1. La2SiC [No. 11]: r²SCAN net magnetization 0.00 μ_B/atom
2. Mn3FeSb4 [No. 164]: r²SCAN net magnetization 1.75 μ_B/atom
3. Zr2TaN4 [C2/m]: r²SCAN net magnetization 0.00 μ_B/atom
4. Au3Cd5 [I4/mcm]: r²SCAN net magnetization 0.00 μ_B/atom
5. YTh2GeSi4 [No. 63]: HSE net magnetization 0.00 μ_B/atom
6. La3In2Se5 [No. 65]: rev-vdW-DF2 net magnetization 0.00 μ_B/atom
7. Ru4TeSe7 [No. 146]: r2SCAN+rVV10 net magnetization 0.00 μ_B/atom
8. LaTh3Al8 [P6/mmm]: r²SCAN net magnetization 0.00 μ_B/atom
9. CsSi [P42/nmc]: r2SCAN+rVV10 net magnetization 0.00 μ_B/atom
10. Na2SnGeP2 [No. 31]: r2SCAN+rVV10 net magnetization 0.00 μ_B/atom
11. Sr8Cu4(NO4)(AsO4)7 [No. 6]: GGA-PBEsol net magnetization 0.00 μ_B/atom
12. Hf3SbS [P4/nmm]: r2SCAN+D4 net magnetization 0.00 μ_B/atom